K2Na2SeTe (P4mm) was studied in LDA, where its lowest zone-center optical phonon frequency (negative if imaginary) equals 70.30 1/cm.
GaAlNAs (R3m) was studied in PBEsol, where its lowest zone-center optical phonon frequency (negative if imaginary) equals 51.59 1/cm.
Within r²SCAN, In3BN3P (P3m1, trigonal) (biaxially strained by +1% in the (11-20) plane) is found to have a lowest zone-center optical phonon frequency (negative if imaginary) of 60.19 1/cm.
Within PET-MAD-S 1.6 (machine-learned potential), nine-layer rhombohedral BaRuO3 (-1.6% axial strain in the [0001] direction) is found to have a lowest zone-center optical phonon frequency (negative if imaginary) of 45.89 1/cm.